Formula & System & Functional & Remark & log10 of the reactive sticking probability at 300 °C, assuming no blocking by the layer \\
\hline
the reaction Si3H8* → SiH3SiHSiH3* + H* on Si-terminated CoSi2(111) precovered with 3.6 CO per nm² & 1.12 nm² cell & harmonic transition-state theory on r2SCAN+rVV10//rev-vdW-DF2 & the same calculation in rev-vdW-DF2 missed its lab check on clean surfaces' barriers; any barrier to entering the layer is left out & -4.6 \\